| Formula | Symmetry | Case | Theory | Remark | Result |
|---|---|---|---|---|---|
| β-silicon nitride | - | substitutional Mg impurity at the Si site neighboring a Si antisite on the N site (MgSi–SiN), 3-fold Si-coordinated N site, mean distance 1.74 Å, total magnetic moment 1 μB for q = +2 and 0 μB for q = +1, metastable configuration for q = +1 | HISS | it has rearranged away from the named sites; this method missed its lab check | transition level above valence band (+2/+1) 3.72 eV; transition level below conduction band (+2/+1) 2.91 eV |
| germanium | Fd-3m | ordered Sn-for-Ge substitution (1 per 16 Ge sites), electrically neutral F-43m cell of Ge15Sn, shear loading along [11-2] on (111), fully relaxed apart from the imposed shear | r²SCAN | - | distance between the Ge-Sn neighbours that the load stretches most (at 0% shear strain) 2.573 Å; distance between the Ge-Sn neighbours that the load stretches most (at 1.4% shear strain) 2.575 Å; distance between the Ge-Sn neighbours that the load stretches most (at 3.5% shear strain) 2.581 Å; distance between the Ge-Sn neighbours that the load stretches most (at 7% shear strain) 2.589 Å; distance between the Ge-Sn neighbours that the load stretches most (at 10.5% shear strain) 2.598 Å; distance between the Ge-Sn neighbours that the load stretches most (at 14% shear strain) 2.607 Å |
| rutile magnesium fluoride | - | Pt interstitial (Pt_i) | HSE06 | a lower state may be missing; spin-orbit coupling matters here, and is left out; less sure for a partly filled d or f shell; the host's gap may be too narrow; this method missed its lab check | transition level above valence band (+3/+2) 1.95 eV; transition level below conduction band (+3/+2) 7.52 eV; transition level above valence band (+2/+1) 4.09 eV; transition level below conduction band (+2/+1) 5.38 eV; transition level above valence band (+1/0) 5.20 eV; transition level below conduction band (+1/0) 4.27 eV |
| missing O atom with 2 H atoms added, near the boundary of amorphous La2O3 on amorphous SiO2 | - | 0.5 Å into the a-La2O3 from interface 1 | HSE06 | one site in one model; a metastable level; the passivant doesn't stay bonded at the defect; includes a wider rearrangement of the stack; an unsure charge correction; this method missed its lab check | transition level above valence band of amorphous La2O3 (+4/+3) 3.58 eV; transition level above valence band of amorphous La2O3 (+3/+2) 1.27 eV |
| an O vacancy near the interface of amorphous HfO2 on amorphous InGaZnO4 | - | 2.0 Å into the amorphous InGaZnO4 from interface 2 | HISS | one site in one model; shallow levels aren't counted; a nearby site is lower; a lower state of another sort isn't counted; a lower structure may be missing | stable charge across the gap of amorphous InGaZnO4 2 e |
| 4H-SiC | P63mc | Re on Si's site, 4H polytype, charge +2, spin 1/2, on the quasi-cubic site of Si, about C1 symmetry, nucleus: Si with 4 C at 1.86 to 1.92 Å, 3.11 Å from the atom with the most spin, mean of 3 alike | HSE06 | - | net spin on the atom (in its Voronoi cell) 0.022 electrons; net s spin on the atom (in its PAW sphere) 0.005 electrons; net p spin on the atom (in its PAW sphere) 0.012 electrons; net d spin on the atom (in its PAW sphere) 0.001 electrons |
| reaction in water of the HF2⁻ anion with the silicon nitride model compound Si(NH2)2(OH)-NHSiH3 to break the Si–N bond | - | no extra explicit H2O, [etchant] = 1 M, associative mechanism | ωB97M-V/SMD//B3LYP-D4 | this method missed its lab check; probably overstates the barrier, as another protonated group would leave first; with so few waters the barrier may be far off; ωB97M-V's Si-N barriers are far below those from measured etch rates | Gibbs energy barrier at 25 °C (largest rise from the reactants or any minimum reached first) 70.1 kJ/mol; log10 of the Eyring rate per bond in s⁻¹ (25 °C, 1 mol/L of etchant) 0.5 |
| single antimony adatom on a bare MgO(100) surface | - | - | rev-vdW-DF2 | not checked against measurements | adsorption energy from the free atom (negative if bound) -0.689 eV |